DFT results

Crystal & Symmetry & System & Functional & Remark & Result & observed \\
\hline
InGa$_2$Zn & Pmmm & - & SevenNet-l3i5 (machine-learned potential) & doubtful: it relaxed to a cell whose proportions differ from the given one's by over 8% & incompressibility 47 GPa & - \\
Sn$_2$Hg$_4$Se$_5$Te & P3m1 & - & LDA & - & DOS within ~0.4 eV of E$_F$ 0.182 states/eV per atom & - \\
NiAs-type MgSe & P63/mmc & +3% biaxial strain in the (0001) plane & vdW-DF-C09 & - & calculated bandgap energy 1.92 eV & unstrained MgSe (zincblende, F-43m): band gap 4.0 eV \\
BaAg$_2$TiF$_8$ & P2/m & +1.5% equibiaxial strain in (100), other strain components zero & PBEsol & - & ΔE vs. the undeformed cell 2.351 meV/atom; average in-plane normal stress (+ tensile, − compressive) 1.631 GPa & - \\
Hf$_4$GaPb & I422 & in the Hf$_4$AlPb lattice & HSE06 & - & calculated bandgap energy 0.00 eV & - \\
Sr$_3$Ca$_3$Pt$_3$Ag$_2$Au & C2 & - & LDA & doubtful: it includes the strain energy of another functional's geometry & energy relative to the composition-weighted average of SrCaPtAu and SrCaPtAg in their Amm2 forms -1.133 meV/atom & - \\
CaGa2SiN4 & I-42m & - & PBEsol & - & formation energy per atom -0.87 eV atom⁻¹ & - \\
Co3TlAl2 & P4/mmm & - & PBEsol & without LO-TO splitting & top zone-centre optical mode 392 cm⁻¹ & - \\
NbRuNiAl & I$\bar{4}$m2 & - & HSE06 & - & incompressibility 222 GPa & - \\
CuAuAg$_4$ & C2/m & - & MACE-MPA-0 (machine-learned potential) & doubtful: the cell and its end members may not have kept one structure & energy relative to the composition-weighted average of AuAg$_2$ and CuAg$_2$ in their Immm forms 13.31 meV/atom & - \\
Cd$_6$SeS$_3$Te$_2$ & C2 & - & SevenNet-l3i5+D3(BJ) (machine-learned potential) & - & incompressibility 51 GPa & - \\
ZrPd$_3$ & I4/mmm & - & r2SCAN & - & DOS within ~0.2 eV of E$_F$ 0.341 states/eV per atom; mean carrier speed at the Fermi energy 5.431 10⁵ m/s; Drude ħω_p (rms average over x, y and z) 4.440 eV; intraband plasma energy for polarisation parallel to the basal plane 4.380 eV; Drude ħω_p (c-axis component) 4.556 eV; direction-averaged ρλ 16.17 10⁻¹⁶ Ω m² & - \\
MgGeSe$_2$ & P$\bar{3}$m1 & - & PBEsol & - & incompressibility 65 GPa & - \\
LiZn$_2$GaSe$_4$ & I$\bar{4}$2m & - & HISS & without LO-TO splitting & top zone-centre optical mode 363 cm⁻¹ & - \\
ordered Sc$_{0.25}$Al$_{0.75}$N & Amm2 & under uniaxial strain of -1.6% in the [010] direction & HSE06 & - & calculated bandgap energy 4.13 eV & - \\
SrMgPO4F & C2/c & - & PBEsol0 & - & Debye characteristic temperature from elastic data 513.4 K & - \\
ZnFeSe2 & P-4m2 & - & rVV10 & not the ground state & density 5.156 g/cm3; average nearest-neighbour interatomic distance 2.527 angstrom; a 4.047 angstrom; cell length c 5.491 angstrom; mean distance d$_{avg}$ of the 8 nearest atoms from the Zn site 2.694 angstrom & - \\
NiAs-type barium monoxide & - & - & PBEsol+D3(BJ) & - & cell volume per atom 19.5 Å^3/atom & - \\
LiRuF$_6$ & P312 & (11$\bar{2}$0) in-plane biaxial strain of +1% & r2SCAN & - & lowest optical phonon frequency at Γ (imaginary shown as negative) 122.9 cm⁻¹ & - \\
Pt$_4$AgTiCu$_4$ & Pmmm & pressure: 20 GPa & PBEsol & - & DOS within ~0.2 eV of E$_F$ 0.474 states/eV per atom & - \\
CsKTe & F$\bar{4}$3m & - & HSE06 & - & calculated bandgap energy 2.64 eV & - \\
Cu$_4$AlGaS$_6$ & Cm & - & HSE06 & - & calculated bandgap energy 0.00 eV & - \\
Au$_3$TaSSe$_3$ & R3m & - & HLE16 & - & calculated bandgap energy 1.65 eV & - \\
LaAgMoWO$_8$ & I$\bar{4}$ & - & PBEsol & doubtful & hole effective mass (harmonic mean over directions) 5.299 m0 & - \\